First-principles data

formula, space group, functional, result, experiment
tetragonal HfCuGe, I4/mmm, r²SCAN, D_calc 10.96 g/cm^3; ΔE vs. competing phases -54 meV atom⁻¹; E_coh 5.26 eV per atom; electronic density of states at the Fermi level N(E_F) 0.24 per eV per atom, -
Ruddlesden–Popper NaNdTiO4, P-42_1m, r²SCAN, D_calc 5.13 g/cm^3; ΔE vs. competing phases -2 meV atom⁻¹, -
orthorhombic indium orthovanadate, -, r²SCAN+rVV10, D_calc 4.77 g/cm^3; ΔE vs. competing phases -55 meV atom⁻¹; E_coh 5.48 eV per atom, InVO4 (phase not stated): density 4.61 g/cm³ (crystalline phase)
monoclinic Ir2AsO6, C2/m, r²SCAN+rVV10, D_calc 10.26 g/cm^3; ΔE vs. competing phases 245 meV atom⁻¹; E_coh 4.77 eV per atom; electronic density of states at the Fermi level N(E_F) 0.22 per eV per atom, -
cubic NaSrHfSbO6, F-43m, r²SCAN, D_calc 6.49 g/cm^3; ΔE vs. competing phases 9 meV atom⁻¹; E_coh 5.59 eV per atom, -
monoclinic Sr2HgIn3, Cm, r²SCAN, D_calc 6.81 g/cm^3; ΔE vs. competing phases 17 meV atom⁻¹; E_coh 2.47 eV per atom; electronic density of states at the Fermi level N(E_F) 0.33 per eV per atom, -
Pd3Te4, C2/m, r²SCAN, D_calc 8.33 g/cm^3; ΔE vs. competing phases 12 meV atom⁻¹; E_coh 3.40 eV per atom; electronic density of states at the Fermi level N(E_F) 0.44 per eV per atom, -
tetragonal CuMg2AlTe4, I-42m, r²SCAN+rVV10, D_calc 4.48 g/cm^3; ΔE vs. competing phases 26 meV atom⁻¹; E_coh 3.38 eV per atom, -